{"formula": "polar orthorhombic (Pca21) HfO2 with La on 12.5% of the cation sites and compensating vacancies on 3.12% of the O sites, with the dopants clustered on neighbouring sites", "case": "stress-free, Hf28La4O62 cell", "xc": "r2SCAN+rVV10", "remark": "not checked against measurements; the polar phase is strongly distorted", "one third of the trace of the optical dielectric tensor": 4.65}
{"formula": "interstitial H near the interface of SiO2 on the polar faces of 4H-SiC", "case": "0.3 Å into the amorphous SiO2 from interface 2, the C face, (000-1), of 4H-SiC against SiO2, bonded to 1 C + 1 Si at charge +1, bonded to 1 Si at charge -1", "xc": "HSE06", "remark": "one site in one model; not converged with the cell's size; its depth differs with its charge; this method missed its lab check", "thermodynamic charge-state transition energy (0/-1) measured from the valence band top of 4H-SiC [eV]": 2.02, "0/-1 transition level below the CBM of 4H-SiC [eV]": 1.12, "Fermi level above the amorphous SiO2 VBM at which charge states 0 and -1 have equal formation energy [eV]": 4.35, "depth of the (0/-1) defect level below the conduction band edge of amorphous SiO2 [eV]": 3.12}
{"formula": "c-BN", "case": "Sn substitutional on B, charge state +1", "xc": "r²SCAN", "Sn self-force constant (same in all directions) [eV/Å²]": 47.5}
{"formula": "SiOC(CH3)(CHC(CH3)(O)) adsorbed on Ni/Si-terminated NiSi(010) (axes b < a < c)", "xc": "rev-vdW-DF2", "remark": "this method missed its lab check; some starts fell apart, so it may be short-lived", "ΔE_f [CH4(g)/H2O(g)/SiH4(g)/H2(g) reference] [eV]": 2.54}
{"formula": "third transition state in the aqueous cleavage of the Si-O bond of SiF3-OB(OH)2 (a cluster model of borosilicate glass) by H3PO4", "case": "3 further explicit waters, etchant at 1 mol/L, associative path; at this point: H transfer", "xc": "ωB97M-V/SMD//B3LYP-D4", "WBI of the Si–O bond to the leaving group": 0.44, "charge of the central Si in Knizia's intrinsic atomic orbital scheme [e]": 1.97, "net atomic charge of the leaving O from IAO population analysis [e]": -0.76}
{"formula": "the aqueous oxidation of the Si-H bond of Si(OSiH3)3-H (a cluster model of silicon's native oxide) by H2O2 with H3O⁺", "case": "3 further explicit waters, etchant at 1 mol/L, its parts already together, multistep oxidation", "xc": "LC-ωPBE-D3(BJ)/SMD//B3LYP-D4", "remark": "this method missed its lab check", "Gibbs free energy of the reactant complex relative to the separated reactants at 25 °C [kJ/mol]": 29.2, "free energy of activation from the separated reactants to the first transition state at 25 °C (Si–O bond formation with 2 hydrogen transfers) [kJ/mol]": 85.2, "Gibbs free energy of the intermediate (adduct) relative to the separated reactants at 25 °C [kJ/mol]": 78.2, "Gibbs energy of the second transition state relative to the separated reactants (H-O forms, Si-H breaks, O-O breaks and 2 H transfers, 25 °C) [kJ/mol]": 133.4, "ΔG_PC relative to isolated reactants (T = 25 °C) [kJ/mol]": -443.1}
{"formula": "acid hydrolysis of the Ta–O bond in the Ta2O5 cluster model TaO(OH)2-OTaO(OH)2 by aqueous H3O⁺", "case": "hydrolysis reaction, 4 additional explicit waters, etchant concentration 1 mol/L", "xc": "ωB97M-V/C-PCM//B3LYP-D4", "remark": "this method missed its lab check; the metal has fewer neighbors than in many solids, so may react far more easily than its film; the metal may hold too few waters; ωB97M-V's barriers on metals are below measured ones; forms with a further bridge, which can be much lower, were left out", "overall free-energy barrier ΔG‡ (25 °C, largest climb from the reactants or any earlier minimum) [kJ/mol]": 95.5, "log₁₀(k_TST/s⁻¹) per bond (25 °C, [etchant] = 1 M)": -3.9}
{"formula": "Ta", "sg": "No. 229", "case": "substitutional Ca on the Ta site at the maximum of the generalized stacking fault energy (GSFE) curve for 1/2[1-11] slip on the (110) plane", "xc": "r²SCAN", "Bader charge on Ca at the site closest to the fault plane [e]": 1.10, "nearest-neighbor distance of Ca on the site nearest the fault plane [angstrom]": 2.94, "net atomic charge of Ca from Bader analysis, far from the fault [e]": 1.10, "shortest bond length of Ca in the bulk-like region away from the fault [angstrom]": 2.982, "ΔV_rel at a site remote from the fault plane [Å³]": 8.4}